ZrSe3 [P21/m, #11], +0.75% [100] uniaxial strain | GFN1-xTB (tight binding) (remark: doubtful: the gap is so narrow that the bands may be crossed or inverted) | calculated electronic band gap: 0.11 eV [experimental value: unstrained ZrSe3 (ZrSe3 type, P21/m): optical gap = 1.2 eV (optical absorption)]
V2GeO4F2 [Pnma], +2% biaxial strain in the (100) plane, other dimensions held | hybrid DFT (HSE06) | calculated electronic band gap: 3.09 eV
ZrGeSi2O8 [P3m1, #156] | PBE0 | calculated electronic band gap: 6.59 eV
AgGa3 [Cmmm, #65] | DFT (PBE) | calculated electronic band gap: 0.00 eV
zinc-blende ZnS [F-43m] | GW (G0W0 from PBEsol) | calculated electronic band gap: 3.33 eV [experimental value: band gap = 3.68 eV (zincblende, 300 K)]
DyZnTl [P63/mmc, #194], keeping the LaZnTl lattice | DFT (PBEsol) | calculated electronic band gap: 0.00 eV
MgCdHF3 [Cmcm, #63], at a pressure of 3 GPa | PBE0@PBE | calculated electronic band gap: 6.84 eV
LuY [P-6m2, #187] | WC | calculated electronic band gap: 0.00 eV
PbSi4C2Ge3 [R3m, #160], +2.4% biaxial strain in (0001), no Poisson relaxation | GFN1-xTB (tight binding) | calculated electronic band gap: 0.00 eV
Cd2SbTaAs4 [Pmm2, #25], keeping the Zn2SbTaAs4 lattice | DFT (r2SCAN) | calculated electronic band gap: 0.00 eV
KTlI2 [P4/mmm, #123] | GW (G0W0 from PBE) | calculated electronic band gap: 3.91 eV
SnGe2N4 [P21/m, #11] | DFT (PBEsol) | calculated electronic band gap: 1.16 eV